Calculated properties

Pb2Zn2S3Se (space group R-3m)
functional: HSE06 hybrid DFT
calculated minimum direct energy gap: 1.307 eV

La3Zn2Si (space group P4/mmm)
functional: SevenNet-l3i5 (machine-learned potential)
polycrystalline shear modulus in the Voigt-Reuss-Hill approximation: 18.42 GPa
E_Hill: 49.52 GPa
C11: 63.20 GPa
C12: 46.92 GPa
C13: 48.26 GPa
C33: 63.64 GPa

MgCd2BiClI2 (space group Pm)
functional: r2SCAN meta-GGA
hole effective mass (harmonic mean over directions): 0.186 m_e

KCdI2Br (space group P4/mmm)
functional: DFT-LDA
formation enthalpy: -1.2 eV/atom